Crystal & Case & Functional & Remark & Result \\
\hline
unsupported (111) nanosheet comprising 6 cationic layers of orthorhombic Pca21-ZrO$_{2}$ & polar axis c, with 1 × (OH⁻ added on the positive face and H⁺ added on the negative face), doped with 1 Ge for Zr per 46 Å² cell, dopants in the middle layers & LDA on r²SCAN+rVV10 geometries & not checked against measurements & Ge doping energy ΔE with uptake of GeO$_{2}$ (rutile) and release of ZrO$_{2}$ (monoclinic) 1.140 eV per Ge \\
the gas-phase protolysis SiF3NH2 + NH3 → SiF2(NH2)2 + HF & - & PBE0-D3(BJ)//ωB97X-D3(BJ) & the same calculation in ωB97M-V missed its lab check on activation energies & activation enthalpy at 298 K relative to the separated reactants on the singlet surface 74.3 kJ/mol \\